DFT (PBEsol) gives the (001) RuNiGe2 surface (space group P21) (14.2 Å film) a work function φ of 4.55 eV. DFT (PBE) gives the (001) B31 manganese phosphide surface (5.8 Å film) a work function φ of 5.03 eV. DFT (PBEsol) predicts that the (110) surface of PtHgSn (space group F-43m) (9.1 Å film) has a work function φ of 4.58 eV. DFT (PBEsol) gives the (110) fluorite-type platinum dialuminide surface (space group Fm-3m) (8.4 Å film) a work function φ of 4.54 eV. DFT (r2SCAN) gives a (001) slab of Ta (tantalum) (space group Im-3m) (4.9 Å film) a work function φ of 3.74 eV. Measurements on it find a work function of 4.15 eV (single crystal, (001) face). DFT (PBEsol) predicts that the (001) Pd2Ga surface (space group Pnma) (3.9 Å film) has a work function φ of 4.68 eV. r²SCAN+rVV10 predicts that a (0001) slab of In (indium) (space group P63/mmc) (19.4 Å film) has a work function φ of 3.98 eV. Experiment gives In (tetragonal, In type, I4/mmm) a work function of 4.08 eV. PBE+D3(BJ) predicts that a freestanding sheet of TiSn2Se6 (space group C2/m) (1 layer) has a work function φ of 5.63 eV. DFT (PBE) predicts that the (010) Fe2SbAsS2 surface (space group P-1) (10.8 Å film) (remark: doubtful) has a work function φ of 4.37 eV. RPBE gives the (100) surface of FeB-type TiSi (space group Pnma) (16.3 Å film) a work function φ of 2.83 eV. BLYP predicts that the (001) Li2Pt3B surface (space group P4332) (10.1 Å film) has a work function φ of 3.85 eV. AM05 gives the (100) surface of Ga3AsSb2 (space group I-4m2) (6.3 Å film) (remark: doubtful) a work function φ of 4.47 eV.